When a Ga atom (bonded to 5 O; 3.39 Å from the defect) at interstitial H (charge +1; as a hydroxyl; nearest metals Ga at 2.3 Å, In at 2.8 Å, Ga at 3.0 Å, Zn at 3.1 Å and Ga at 3.2 Å) in amorphous indium gallium zinc oxide with an atomic ratio of In:Ga:Zn = 1:4:1 is calculated with DFT (r2SCAN) (remark: not checked against measurements; a learned potential made the glass; includes a lasting rearrangement of the glass; without the cell's charged background, about 0.2 eV higher per unit of positive charge; with the core hole its sign may differ), the initial-state Ga 1s core-level shift (CLS) from the mean Ga binding energy in the defect-free film is -0.07 eV and the initial-state Ga 1s core-level binding energy shift relative to the same atom in the defect-free structure is 0.01 eV. When a Ga atom (with a share of the trapped electrons; neighbours O at 1.85, 1.90 and 1.92 Å; nearest metal Ga at 2.44 Å; 1.75 Å from the defect) at an O vacancy (charge 0; the missing O was bonded to 1 In and 2 Ga; nearest metals Ga at 1.6 Å, Ga at 1.8 Å, In at 2.5 Å, Ga at 3.0 Å and Zn at 3.2 Å) in amorphous indium gallium zinc oxide with an atomic ratio of In:Ga:Zn = 1:3:2 is calculated with DFT (r2SCAN) (remark: not checked against measurements; a learned potential made the glass; with the core hole its sign may differ), the initial-state Ga 1s core-level shift (CLS) from the mean Ga binding energy in the defect-free film is -0.03 eV and the initial-state Ga 1s core-level binding energy shift relative to the same atom in the defect-free structure is 0.26 eV. When a Ga atom (bonded to 4 O; 3.64 Å from the defect) at an O vacancy (charge 0; the missing O was bonded to 1 In, 1 Ga and 1 Zn; nearest metals Ga at 1.6 Å, Zn at 1.6 Å, In at 1.9 Å, Ga at 3.5 Å and Ga at 3.6 Å) in amorphous InGaZnO4 (cooled at 3 K/ps) is calculated with DFT (r2SCAN) (remark: not checked against measurements; a learned potential made the glass; with the core hole its sign may differ), the initial-state Ga 1s core-level shift (CLS) from the mean Ga binding energy in the defect-free film is -0.12 eV and the initial-state Ga 1s core-level binding energy shift relative to the same atom in the defect-free structure is -0.02 eV. We ran DFT (r2SCAN) on a Ga atom (neighbours O at 1.80, 1.82, 1.90 and 1.92 Å; nearest metal In at 3.00 Å) in amorphous indium gallium zinc oxide with an atomic ratio of In:Ga:Zn = 2:3:1 (defect-free, quenched sample 3) (remark: not checked against measurements; a learned potential made the glass) and found that its initial-state Ga 1s core-level shift (CLS) from the mean Ga binding energy in the defect-free film is -0.01 eV.